First-principles data

Be4Si2BPN8 (space group #1); r2SCAN; atomisation energy per atom: 5.77 eV atom⁻¹